## tetragonal Ga₃Al₂As₅ [I4̄m2]
DFT-PBE results
lowest zone-center optical phonon frequency (negative if imaginary): 61.10 cm^-1

## monoclinic Au₂InGaO₄ [C2/m], uniaxially strained by -2% along [001]
DFT-PBEsol results
calculated bandgap: 0.00 eV

## hexagonal In₂GaAlO₆ [P6̄m2], uniaxially strained by -1.6% along [0001]
PBEsol+D3(BJ) results
average electron effective mass: 0.21 mₑ

## Sb₄S₃SeTe₂, nanosheet
DFT (LDA) results
remark: doubtful
VBM depth below vacuum: 5.37 eV